LDA gives ordered Hg0.5Cd0.5S0.5Se0.5 [Pmm2] a cell volume per atom of 25.8 A^3/atom.
PBEsol gives ordered Al1.5Ga0.5SbBi [Fmm2] ([010] axis strained by -3%, remaining dimensions unchanged) a strain-induced change in total energy of 7.902 meV atom⁻¹ and a uniaxial stress (tension positive) of -2.843 GPa.
PBEsol gives NbSi2C3 [P6_3mc] (remark: doubtful) a phonon contribution to the basal-plane electrical resistivity at 300 K of 127.3 micro-ohm cm, a phonon contribution to the c-axis resistivity at 300 K of 161.1 micro-ohm cm, a λ_e-ph of 1.060 and a 300 K electron mean free path of 1.386 nm.
PET-MAD-S 1.6 (machine-learned potential) predicts that Zr2InB2 [Cmmm] (remark: doubtful: it relaxed to a cell whose proportions differ from the given one's by over 8%; without LO-TO splitting) has a highest Γ-point phonon frequency of 996 cm-1.
Measurements on In0.25Ga0.75As (alloy, F-43m) find a band gap of 1.18 eV (film, strained on GaAs, optical measurement). HSE06 gives ordered In0.25Ga0.75As [P-4m2] a calculated smallest valence-to-conduction band gap at the same k-point of 0.991 eV.
PBEsol gives In2CuAu [Amm2] (remark: doubtful: the k-mesh, or the interpolation on it, may be too coarse) a lattice constant a of 3.283 Å, a lattice parameter b of 3.144 Å and a length of lattice vector c of 14.92 Å.
PET-OMat-S+D3(BJ) (machine-learned potential) gives ordered GaTe0.5S0.5 [R3m] (at 4 GPa) a cell volume per atom of 23.3 A^3/atom.
PBEsol+DMFT predicts that SrFeCoSi2 [I-4m2] has a largest local d moment surviving at long times in the paramagnet of 0.282 μ_B, a largest instantaneous d-shell magnetic moment of 1.697 μ_B and an effective mass enhancement of 1.320.